Computed values

gaseous B(vinyl)Cl2; PBE0-D3(BJ); central-atom-to-ligand B-C distance 1.536 Å; central-atom-to-ligand B-Cl distance 1.750 Å; intrinsic atomic orbital charge on the central B 0.20 e; QTAIM charge on the central B 2.04 e